DFT results

Mg2Al2Po5 [P-3m1] by HSE06 hybrid DFT (remark: without spin-orbit coupling) → calculated bandgap energy 0.2 eV
GdPt2O4 [I41/a] by Meep, on r²SCAN → wire-grid polarisation extinction ratio for 248 nm light 15.4 dB, 248 nm transmittance as a wire-grid polarizer 55 %
CaMnO3 [Pnma], (010) surface by r2SCAN meta-GGA (remark: may be polar) → surface energy 1.4 J m⁻²
TiV2O4 [Fd-3m] by r2SCAN meta-GGA → largest atom-resolved magnetic moment 2.01 μB, spontaneous magnetization 0.00 T, FM stabilisation energy against the most favourable competing order -266 meV per magnetic atom
Zn5SeS4 [I-4m2] by Boltzmann equation in r²SCAN → r2SCAN BTE coherent share of κ_lat at room temperature 1.06 %, lattice thermal conductivity anisotropy ratio κ_max/κ_min at room temperature (BTE, r2SCAN) 1.33, lattice thermal conductivity along the least conductive direction at room temperature (BTE, r2SCAN) 14.87 W/m·K, r2SCAN BTE mode-averaged phonon linewidth normalized by frequency at room temperature 1.63 %, mean phonon thermal conductivity at room temperature calculated with the r2SCAN functional 18.1 W/m·K
SrZnSe2(210) surface [P-4m2] by r²SCAN+rVV10 (remark: perhaps lowered by a distortion) → surface energy 0.3 J m⁻²
Cu3SiSe4 [I-42m] by r2SCAN meta-GGA → ρ(300 K) for 8 nm × 8 nm wire from r2SCAN 72.4 μΩ·cm
Sc2ZrOs2Cd [P4/mmm] by the Boltzmann equation for a metal (r²SCAN, scaled by Ziman's formula, with PBEsol's spin-orbit correction) → electrical resistivity due to phonon scattering at 77 K in the Ziman approximation, using r2SCAN with any correction for spin-orbit interaction 2.74 μΩ·cm
K3SiTe3 [C2/m] by AMSET without the carriers' screening of phonons (r²SCAN's bands fitted to HSE06's, with spin-orbit coupling) → μn at room temperature from AMSET 15 cm²/Vs, n-type PF_max at room temperature calculated with AMSET 2.2 μW/(cm K²), Seebeck coefficient calculated with AMSET at room temperature and an electron concentration of 10¹⁹ cm⁻³ -280 uV/K, ZT at optimal n-type doping (T = 300 K, assumed κL) 0.06, AMSET-calculated n-type mobility at room temperature along the axis with the second-highest mobility 12 cm²/Vs, electron POP scattering rate at room temperature (undoped crystal) 195.3 per ps
NbTe5 [Cmcm] by r²SCAN, from the Fermi surface → average plasma frequency 3.32 eV
Al5Sb3Te3 [Pmm2] by r²SCAN+rVV10, from the elastic constants → polycrystalline longitudinal sound velocity 4.07 km s⁻¹, polycrystalline transverse sound velocity 2.31 km s⁻¹, elastic Debye temperature 241 K
HfGe [Pnma] by a search for other structures (r²SCAN, from learned potentials' guesses) → energy of the lowest-lying other polymorph found by crystal structure prediction with respect to the given structure 22 meV/atom